- ordered PbGe2.5Si2.5 (P3m1), neutral H_i defect, 36 atoms per supercell: PBEsol density of states within about 0.4 eV of the Fermi level 0.151 states/eV per atom
- NbWS2Se2 (Cm), sheet, 4 layers: LDA (remark: doubtful) work function 5.67 eV
- (001)-oriented B1 SrS surface, 11.8-Å-thick slab: HSEsol electron affinity 1.93 eV
- (110)-oriented half-Heusler HfNiSi surface, 10.1-Å-thick slab: PBE work function 4.00 eV